## inverse perovskite Ca3PbO, ε_[110] = -1%, uniaxial
PBEsol results
energy difference ΔE with respect to the unstrained lattice: 0.783 meV atom⁻¹
uniaxial stress σ (positive in tension): -1.153 GPa

## monoclinic WTeMo2O12 in Cm, under biaxial strain of -1% in the (001) plane
PET-MAD-S 1.6 (machine-learned potential) results
energy difference ΔE with respect to the unstrained lattice: 3.359 meV atom⁻¹
mean in-plane stress σ_∥ (positive = tensile): -3.965 GPa